Simulation summary

Within PBEsol, Co4LaCaAs4 (P4/mmm) is found to have a transverse speed of sound in a polycrystal of 2.620 km/s and an elastic Debye temperature of 344.1 K.

Mn2Ti3Hf(110) (P4/mmm) (8.5 Å film) was studied in r2SCAN (remark: doubtful: a missing or small moment may come from starting with too little spin, or none), where its surface energy equals 2.24 J/m2.

GaAgPt2 (Fmmm) was studied in r2SCAN, where its lattice constant a equals 5.782 Å, its lattice constant b equals 5.780 Å, its lattice constant c equals 7.358 Å, its density equals 15.33 g/cm³, its mean distance to the nearest neighbour equals 2.750 Å and its mean distance from Ag to its 12 nearest neighbours equals 2.797 Å.

Within PBEsol, substitutional yttrium on the uranium site in Cu2UGe2 (I4/mmm) (1 in 5) is found to have a density of states within about 0.4 eV of the Fermi level of 1.168 states/eV per atom, a spin polarisation near the Fermi level of 71.70 %, a net spin moment of the cell of 10.07 μB and a largest spin moment on one atom of 2.129 μB.

Within TM, a neutral Sn-on-Se antisite (next to 2 Hf and 1 Sn) in a sheet of HfSn2S3Se3 (27-atom cell) (remark: doubtful) is found to have an electron affinity of 5.23 eV.

Within HSE06, substitutional scandium on the zirconium site in Zr2Mg (C2/m) (1 in 24) is found to have a density of states within about 0.4 eV of the Fermi level of 0.468 states/eV per atom.

Within rVV10, substitutional tellurium on the selenium site in a sheet of Ta2BSe2 (1 in 14) is found to have a density of states within about 0.4 eV of the Fermi level of 0.353 states/eV per atom.

Within HSE06, a neutral rhodium-on-germanium antisite defect in RhRuSr2Ge2 (P-4m2) (24-atom cell, from the pure elements) (remark: doubtful: it includes the strain energy of another functional's geometry) is found to have a defect formation energy of 2.20 eV.

Within PBEsol, Zn3LaCa2(101) (P4/mmm) (10.3 Å film) is found to have a work function of 3.10 eV.

Within r2SCAN, Cu6Ni6Mn3Sc (R3) is found to have an energy of formation of -0.08 eV/atom.

Al5S6 (C2/m) was studied in HSE03, where its density of states within about 0.4 eV of the Fermi level equals 0.207 states/eV per atom.

Within LDA, substitutional phosphorus on the selenium site (site 2 of 3) in Na2GeSe3 (P21/c) (1 in 12) (remark: doubtful: it includes the strain energy of another functional's geometry) is found to have a substitution energy of 2.32 eV.

AlAg2Au5(100) (Pbam) (5.6 Å film) was studied in MGGAC, where its work function equals 4.46 eV.

Within r2SCAN, NbScN2(11-20) (P63/mmc) (4.6 Å film) is found to have a mean distance to the nearest neighbour of 2.018 Å, a distance between the film's outermost nuclei of 3.074 Å and a shortest distance between two atoms of 1.928 Å.

VH4O2Cl2 (C2/m) was studied in LDA+U (remark: not the ground state), where its largest spin moment on one atom equals 2.593 μB.

Within N12-SX, a slab model of the (100) surface of AlZr2Si2 (about 8 Å thick (on the ordered crystal's own axes), with Sn for the outermost Al) (remark: doubtful) is found to have a work function of 4.14 eV.

Within HSE06, substitutional tin on the arsenic site in Ga4P2AsSb (Pm) (1 in 4) (remark: doubtful) is found to have a substitution energy of 1.84 eV.

A sheet of Mo3Re2S10 (Cm) (2 layers) was studied in HSE06+D3(BJ), where its calculated band gap equals 0.46 eV.

Within optB88-vdW, Zr2V3Pt (P63/mmc) is found to have a density of states within about 0.4 eV of the Fermi level of 1.079 states/eV per atom.

Within r2SCAN, the (100) surface of Ca2Ag (I4/mcm) (14.8 Å film) is found to have a mean distance to the nearest neighbour of 3.105 Å, a distance between the film's outermost nuclei of 13.82 Å and a shortest distance between two atoms of 3.028 Å.

Within r2SCAN, Ru6Hf2B (Fm-3m) is found to have a lattice constant a of 8.000 Å.

Within PBEsol, Mo2TiHfN4(010) (C2/m) (5.8 Å film) is found to have a density of states within about 0.2 eV of the Fermi level of 0.471 states/eV per atom.

Hg substituting for In (next to 5 In and 6 Pd) in PdIn (C2/m) (1 in 15) was studied in GAM, where its density of states within about 0.4 eV of the Fermi level equals 0.383 states/eV per atom.

A freestanding sheet of HfSbSe4 (C2/m) (1 layer) was studied in r²SCAN-L (remark: doubtful: it includes the strain energy of another functional's geometry), where its energy of formation equals -0.79 eV/atom.